Simulation summary

compound, system, method, remark, result
Si–O bond cleavage in Si(OH)F2-OSi(OH)3 (a cluster model of SiO2) by aqueous F⁻ in the presence of NH4⁺, "1 M pre-complexed etchant, +3 explicit H2O, associative route", PBE0-D3(BJ)/SMD//B3LYP-D4, "this method missed its lab check; in ωB97M-V/SMD it lies below a neighboring minimum, so is no barrier from that side", "Gibbs energy of the fourth transition state relative to the separated reactants (Si-O breaks, 25 °C) 35.6 kJ/mol"
Si-N bond breaking by HF(aq) in SiCN modeled as a SiF3-NHCH3 cluster, "3 added explicit waters, c(etchant) = 1 mol/L, along the associative path", r2SCAN-D4/SMD//B3LYP-D4, this method missed its lab check, "Gibbs energy of the fourth transition state relative to the separated reactants (Si-N breaks and 3 H transfers, 25 °C) -17.8 kJ/mol; Gibbs energy of the product complex relative to the separated reactants (25 °C) -109.9 kJ/mol"